Computed values

We ran HISS+SOC on Cs2KLa3Te3Se3 (P1) (remark: doubtful: it includes the strain energy of another functional's geometry) and found that its energy of mixing ΔE_mix (reference states: Cs₂KLa₃Te₆ and Cs₂KLa₃Se₆, both in space group C2/m) is 7.875 meV per atom.